Computed values

* beta-silicon nitride, Si-Ge pair (Si_N–Ge_Si), charge +2, Cs symmetry, local vibrational mode: the 3rd highest of 3, mostly of atoms other than the defect's Si, in a phonon gap: r²SCAN (remark: its lab check passed, but had no case like this; may lie within the host's longitudinal optical band) ²⁸Si→³⁰Si isotope shift of the harmonic frequency for the defect's Si atom -0.5 cm^-1
* 4H-silicon carbide, Mg-B pair (Mg_Si–B_Si), 4H polytype, charge -1, C1 symmetry, local vibrational mode: the 3rd highest of 3, mostly of atoms other than the defect's B, in a phonon gap: r²SCAN (remark: its lab check passed, but had no case like this; the ground state's spin is unsure) ¹¹B→¹⁰B isotope shift of the harmonic frequency for the defect's B atom 2.3 cm^-1, ¹²C→¹³C isotope shift of the harmonic frequency for one C atom 1.67 Å from the defect's B -8.3 cm^-1
* zinc-blende InP (space group F-43m), Be on In's site next to O on P's site, charge +2, Cs symmetry, local vibrational mode: the highest of 8 found about its light atoms, shared by the defect's Be and O: r²SCAN harmonic wavenumber shift Δν on substituting ¹⁸O for ¹⁶O at the defect's oxygen site -32.4 cm^-1
* zinc-blende Si₀.₅Ge₀.₅ (space group F-43m, No. 216), vacancy-B pair (Va_Si–B_Ge), an ordered alloy, charge -1, C3v symmetry, local vibrational mode: the highest of 3, 2-fold degenerate: r²SCAN (remark: the ground state's spin is unsure; a nearby empty level may soften the modes too much; another spin is lower in r2SCAN) ¹¹B→¹⁰B isotope shift of the harmonic frequency for the defect's B atom 26.6 cm^-1
* gallium nitride, N-Mn pair (Nᵢ–Mn_Ga), charge -1, Cs symmetry, local vibrational mode: the 2nd highest of 3: r²SCAN (remark: may lie within the host's longitudinal optical band) Δω_harm (¹⁴N → ¹⁵N at the defect N) -9.5 cm^-1, change in harmonic vibrational wavenumber when one ¹⁴N lying 1.43 Å from the defect's nitrogen is replaced by ¹⁵N -9.6 cm^-1
* fluorite calcium fluoride, O-O pair (O_F–O_F), charge +1, D2h symmetry, local vibrational mode: the highest of 2, mainly a stretch of O-O: r²SCAN harmonic wavenumber shift Δν̃ of the doubly ¹⁸O-labeled defect relative to the ¹⁶O/¹⁶O defect -67.9 cm^-1
* aluminum arsenide, Te-C pair (Te_As–C_As), charge 0, Cs symmetry, local vibrational mode: the 13th highest of 13 found about its light atoms, mostly of atoms other than the defect's C, in a phonon gap: r²SCAN (remark: its lab check passed, but had no case like this; further local modes may be missing) ¹²C→¹³C isotope shift of the harmonic frequency for the defect's C atom -0.5 cm^-1
* zinc-blende GaAs (space group F-43m), O on As's site next to interstitial H, charge +2, Cs symmetry, local vibrational mode: the highest of 5, mainly a stretch of O-H: r²SCAN change in harmonic wavenumber upon deuteration at the defect's H site -980.4 cm^-1, harmonic isotopic frequency ratio ω_H/ω_D (D substituted for the H atom of the defect) 1.374, harmonic wavenumber shift Δν on substituting ¹⁸O for ¹⁶O at the defect's oxygen site -11.7 cm^-1